P4̄3m Cu₃TaSe₄(110)/F4̄3m AlSb(110) interface; r2SCAN+rVV10; ideal work of separation 0.711 J/m²; shortest nearest-neighbor distance across the interface 2.45 Å; interface dipole 0.154 eV
Fm3̄m Ag(100)/Fdd2 Sr₃P₄(100) interface, coincidence cell 3; r2SCAN+rVV10; shortest nearest-neighbor distance across the interface 2.49 Å
R-3m LiCoO2(10-14) on Fd-3m Ge(110), fit 2; r2SCAN+rVV10; ideal work of separation 1.26 J/m²; shortest nearest-neighbor distance across the interface 1.91 Å; interface dipole -0.506 eV
FeMo₄B₃ (I4/mcm, tetragonal); r²SCAN; heat of formation -0.39 eV atom⁻¹
Ccce AuSn₄(010)/I4/mcm TiSb₂(110) interface; r2SCAN+rVV10; ideal work of separation 1.43 J/m²; shortest nearest-neighbor distance across the interface 2.76 Å; Φ(AuSn₄) − Φ(TiSb₂) -0.324 eV
R3̄m RbLaSe₂(0001)/F4̄3m GaAs(111)A interface, coincidence cell 3; r2SCAN+rVV10; ideal work of separation 0.195 J/m²; shortest nearest-neighbor distance across the interface 3.36 Å; interface dipole -1.15 eV
interface of InGaAs (In content 18.75%) with Al₀.₀₆₂₅Ga₀.₉₃₇₅As₀.₆₂₅P₀.₃₇₅ on GaAs(001); HSE06 + spin-orbit coupling; conduction band offset E_c(Al₀.₀₆₂₅Ga₀.₉₃₇₅As₀.₆₂₅P₀.₃₇₅) − E_c(In₀.₁₈₇₅Ga₀.₈₁₂₅As) 0.413 eV; valence band offset E_v(In₀.₁₈₇₅Ga₀.₈₁₂₅As) − E_v(Al₀.₀₆₂₅Ga₀.₉₃₇₅As₀.₆₂₅P₀.₃₇₅) 0.222 eV; calculated energy gap of In₀.₁₈₇₅Ga₀.₈₁₂₅As 1.03 eV; calculated energy gap of Al₀.₀₆₂₅Ga₀.₉₃₇₅As₀.₆₂₅P₀.₃₇₅ 1.67 eV
BaAs2P (C2/m); HSE; calculated smallest direct gap 1.49 eV; calculated energy gap including spin-orbit interaction 0.95 eV
Fm-3m NbN(100) on I222 Ag2BaSnS4(001); r2SCAN+rVV10 with HSE06 band edges (remark: this method failed a lab check: a barrier's change between two metals on one substrate); n-type barrier height 0.0592 eV; p-type barrier height 1.26 eV
P3₁21 Te(101̄0)/R3̄m Sb₂Te₃(0001) interface; r2SCAN+rVV10; ideal work of separation 0.245 J/m²; shortest nearest-neighbor distance across the interface 3.41 Å; interface dipole 0.0378 eV
BaSiS₃ (P2₁/c, monoclinic); an estimate of the branch point (r2SCAN+rVV10); charge neutrality level above the VBM 1.52 eV
film of Mg₃Al on a-SiO₂; r²SCAN (remark: a learned potential made the glass); metal gate effective work function 3.39 eV; vacuum work function of the separated metal slab 3.50 eV
ML GaS supported on Os(101̄0); r2SCAN+rVV10 with HSE06 band edges (remark: the sheet didn't stay whole; this method failed a lab check: a barrier's change between two contacts, against spectra); n-type barrier height 1.01 eV; p-type barrier height 2.27 eV
P4₂/mnm MgH₂(101) on a P2₁ Te₂O₅(001) substrate, coincidence cell 2; r2SCAN+rVV10 with HSE06 band edges; valence band offset E_v(MgH₂) − E_v(Te₂O₅) 0.631 eV; conduction band offset E_c(MgH₂) − E_c(Te₂O₅) 2.18 eV
Fm3̄m SrF₂(111)/F4̄3m InP(111)B interface, coincidence cell 2; r2SCAN+rVV10; ideal work of separation 0.469 J/m²; shortest nearest-neighbor distance across the interface 2.38 Å; interface dipole -1.01 eV
P-62m CaP(10-10) on P31c Si3N4(10-10); r2SCAN+rVV10; ideal work of separation 2.74 J/m²; shortest nearest-neighbor distance across the interface 2.18 Å; interface dipole -1.81 eV
NiFe₅ (Cmmm, orthorhombic); r²SCAN; net spin moment 2.44 μB per atom
Pnma GdAlO₃(100)/Pnma GeS(001) interface; r2SCAN+rVV10; ideal work of separation 0.741 J/m²; shortest nearest-neighbor distance across the interface 1.88 Å; interface dipole 0.162 eV
Fd3̄m Si(110)/Pa3̄ RuTe₂(110) interface; r2SCAN+rVV10; ideal work of separation 1.91 J/m²; shortest nearest-neighbor distance across the interface 2.42 Å; interface dipole 0.594 eV
F-43m CdTe(110) on P43212 Cu2S(101), fit 2; r2SCAN+rVV10 with HSE06 band edges; valence band offset E_v(CdTe) − E_v(Cu₂S) -0.640 eV; conduction band offset E_c(CdTe) − E_c(Cu₂S) -0.665 eV
Fm3̄m Cs₂TeCl₆(111) on a Fd3̄m Si(111) substrate; r2SCAN+rVV10 with HSE06 band edges; valence band offset E_v(Cs₂TeCl₆) − E_v(Si) -1.94 eV; conduction band offset E_c(Cs₂TeCl₆) − E_c(Si) 0.138 eV
P-3m1 ZrS2(0001) on I-42d AgAlS2(110); r2SCAN+rVV10; ideal work of separation 0.224 J/m²; shortest nearest-neighbor distance across the interface 2.40 Å; interface dipole -0.289 eV
Pm3̄m BaZrO₃(100) on a Fm3̄m PbSe(100) substrate; r2SCAN+rVV10 with HSE06 band edges; valence band offset E_v(BaZrO₃) − E_v(PbSe) -2.57 eV; conduction band offset E_c(BaZrO₃) − E_c(PbSe) 1.80 eV
R-3m NaTmS2(10-14) on Ia-3 La2O3(110); r2SCAN+rVV10; ideal work of separation 1.14 J/m²; shortest nearest-neighbor distance across the interface 2.11 Å; interface dipole 2.18 eV